First-principles data

FeAl2 (P4/mmm), Ru_Fe defect, 1 in 8 / PBEsol+DMFT / largest paramagnetic-state d-shell local moment at long times: 0.884 Bohr magnetons / largest instantaneous d-shell magnetic moment: 1.819 Bohr magnetons
MnIr3Al2 (P4/mmm), V_Mn (q = 0) defect, 24-atom cell / PBEsol+DMFT / largest paramagnetic-state d-shell local moment at long times: 3.753 Bohr magnetons / largest instantaneous d-shell magnetic moment: 3.897 Bohr magnetons
SrMn2Sb2 (P-3m1), Te_Sb defect, 1 in 12 / PBEsol+DMFT / largest paramagnetic-state d-shell local moment at long times: 4.742 Bohr magnetons / largest instantaneous d-shell magnetic moment: 4.771 Bohr magnetons
Cu2CdSiS4 (Pmn2_1), Co_Cd defect, 1 in 4 / PBEsol+DMFT / largest paramagnetic-state d-shell local moment at long times: 2.857 Bohr magnetons / largest instantaneous d-shell magnetic moment: 2.893 Bohr magnetons
BaSrV4Mo2O16 (C2/m) / PBEsol+DMFT / largest paramagnetic-state d-shell local moment at long times: 1.311 Bohr magnetons / largest instantaneous d-shell magnetic moment: 1.919 Bohr magnetons
AuCoF6 (P-1) / PBEsol+DMFT / largest paramagnetic-state d-shell local moment at long times: 3.777 Bohr magnetons / largest instantaneous d-shell magnetic moment: 3.805 Bohr magnetons
Mg4IrNiIn2 (P-6m2), Al_Mg defect (next to 3 In, 3 Ir, 4 Mg and 1 Ni), 25% Al / PBEsol+DMFT / largest paramagnetic-state d-shell local moment at long times: 0.032 Bohr magnetons / largest instantaneous d-shell magnetic moment: 0.939 Bohr magnetons
WFePt2 (P4/mmm), (110) surface, 7.7 Å film / PBEsol+DMFT / largest paramagnetic-state d-shell local moment at long times: 2.834 Bohr magnetons / largest instantaneous d-shell magnetic moment: 2.950 Bohr magnetons
CoCuIn2 (P4/mmm) / PBEsol+DMFT / largest paramagnetic-state d-shell local moment at long times: 0.488 Bohr magnetons / largest instantaneous d-shell magnetic moment: 1.411 Bohr magnetons
TiFe2Al (P4/mmm), Cd substituting for Al, 12.5% Cd / PBEsol+DMFT / largest paramagnetic-state d-shell local moment at long times: 0.468 Bohr magnetons / largest instantaneous d-shell magnetic moment: 1.736 Bohr magnetons
Mn2FeCoC4 (C2) / PBEsol+DMFT / largest paramagnetic-state d-shell local moment at long times: 0.648 Bohr magnetons / largest instantaneous d-shell magnetic moment: 1.945 Bohr magnetons / ratio of the quasiparticle effective mass to the band mass: 1.821
WCrO4 (Cmmm) / PBEsol+DMFT (remark: not the ground state) / largest paramagnetic-state d-shell local moment at long times: 2.946 Bohr magnetons / largest instantaneous d-shell magnetic moment: 3.105 Bohr magnetons
wurtzite-derived Zn3MoN4, O_N defect (site 2 of 3), 1 in 16 / PBEsol+DMFT / largest paramagnetic-state d-shell local moment at long times: 0.784 Bohr magnetons / largest instantaneous d-shell magnetic moment: 1.731 Bohr magnetons
BaLaMnNbO6 (P1) / PBEsol+DMFT (remark: not the ground state) / largest paramagnetic-state d-shell local moment at long times: 4.803 Bohr magnetons / largest instantaneous d-shell magnetic moment: 4.824 Bohr magnetons
BaNb4O6 (P4/mmm) / PBEsol+DMFT / largest paramagnetic-state d-shell local moment at long times: 0.149 Bohr magnetons / largest instantaneous d-shell magnetic moment: 1.545 Bohr magnetons / ratio of the quasiparticle effective mass to the band mass: 1.142
B8 MgTe, Ru_Mg defect, 1 in 24 / PBEsol+DMFT / largest paramagnetic-state d-shell local moment at long times: 0.000 Bohr magnetons / largest instantaneous d-shell magnetic moment: 1.201 Bohr magnetons
Ti2PtAl3 (P63/mmc) / PBEsol+DMFT / largest paramagnetic-state d-shell local moment at long times: 0.423 Bohr magnetons / largest instantaneous d-shell magnetic moment: 1.683 Bohr magnetons / ratio of the quasiparticle effective mass to the band mass: 1.332
Ti2Fe2RhPtAl2 (P-4m2), Ru_Rh defect, 1 in 4 / PBEsol+DMFT / largest paramagnetic-state d-shell local moment at long times: 0.524 Bohr magnetons / largest instantaneous d-shell magnetic moment: 1.727 Bohr magnetons
CaLaCo4 (F-43m), Sr_Ca defect, 1 in 4 / PBEsol+DMFT / largest paramagnetic-state d-shell local moment at long times: 0.538 Bohr magnetons / largest instantaneous d-shell magnetic moment: 1.499 Bohr magnetons
(110)-oriented CrMn2Si surface (P4/mmm), 5.9 Å film / PBEsol+DMFT / largest paramagnetic-state d-shell local moment at long times: 1.066 Bohr magnetons / largest instantaneous d-shell magnetic moment: 2.278 Bohr magnetons / ratio of the quasiparticle effective mass to the band mass: 1.954
LaRu2Si2N (I4/mmm) / PBEsol+DMFT / largest paramagnetic-state d-shell local moment at long times: 0.055 Bohr magnetons / largest instantaneous d-shell magnetic moment: 1.420 Bohr magnetons
Ge-I, vanadium on a lattice site, 1 in 54 / PBEsol+DMFT / largest paramagnetic-state d-shell local moment at long times: 2.915 Bohr magnetons / largest instantaneous d-shell magnetic moment: 3.235 Bohr magnetons
(001)-oriented MgMnF4 surface (C2/c), 7.3 Å film / PBEsol+DMFT / largest paramagnetic-state d-shell local moment at long times: 4.923 Bohr magnetons / largest instantaneous d-shell magnetic moment: 4.930 Bohr magnetons
TiFe2Si (Fm-3m) / PBEsol+DMFT / largest paramagnetic-state d-shell local moment at long times: 0.000 Bohr magnetons / largest instantaneous d-shell magnetic moment: 1.598 Bohr magnetons
WNiP (P31m) / PBEsol+DMFT / largest paramagnetic-state d-shell local moment at long times: 0.052 Bohr magnetons / largest instantaneous d-shell magnetic moment: 0.990 Bohr magnetons
C54 TiSi2 (Fddd), Mg_Ti defect, 1 in 12 / PBEsol+DMFT / largest paramagnetic-state d-shell local moment at long times: 0.123 Bohr magnetons / largest instantaneous d-shell magnetic moment: 1.643 Bohr magnetons
HfTiFe2Ir2Ga2 (P-4m2), In_Ga defect (site 1 of 2), 1 in 8 / PBEsol+DMFT / largest paramagnetic-state d-shell local moment at long times: 0.203 Bohr magnetons / largest instantaneous d-shell magnetic moment: 1.699 Bohr magnetons
Ti4Co7Ge6 (Im-3m) / PBEsol+DMFT / largest paramagnetic-state d-shell local moment at long times: 0.159 Bohr magnetons / largest instantaneous d-shell magnetic moment: 1.611 Bohr magnetons
TiMo2CrN4 (Cm), C_N defect (next to 3 Cr and 3 Ti), 1 in 16 / PBEsol+DMFT (remark: doubtful: the cells may differ in a second way, such as a distortion that only some of them made, so their differences needn't come from the stated change) / largest paramagnetic-state d-shell local moment at long times: 1.107 Bohr magnetons / largest instantaneous d-shell magnetic moment: 2.128 Bohr magnetons
Co2FeSi (Fm-3m), Pt_Si defect, 1 in 8 / PBEsol+DMFT / largest paramagnetic-state d-shell local moment at long times: 2.547 Bohr magnetons / largest instantaneous d-shell magnetic moment: 2.751 Bohr magnetons
(110)-oriented inverse Heusler Mn2FeGa surface (F-43m), 6.0 Å film / PBEsol+DMFT / largest paramagnetic-state d-shell local moment at long times: 3.301 Bohr magnetons / largest instantaneous d-shell magnetic moment: 3.501 Bohr magnetons
CaWO4 (I4_1/a), substitutional vanadium on the Ca site, 1 in 8 / PBEsol+DMFT / largest paramagnetic-state d-shell local moment at long times: 2.942 Bohr magnetons / largest instantaneous d-shell magnetic moment: 3.005 Bohr magnetons